With HSE06 hybrid DFT, we obtain for the Hf–Zr complex (HfY–ZrY) in cubic Y2O3 (charge +1, spin 1/2, on the Y site with 6 O at a mean 2.28 Å and the Y site with 6 O at a mean 2.28 Å, about C1 symmetry, nucleus: Y with 6 O at 2.23 to 2.44 Å, 3.82 Å from the atom with the most spin) (remark: hardly checked against measurements for such a metal; the isotropic part lacks core polarization) a ⁸⁹Y Fermi contact coupling a_iso of -20.0 MHz and an Y-89 axial HFCC b (A∥ = a_iso + 2b) of -2.61 MHz.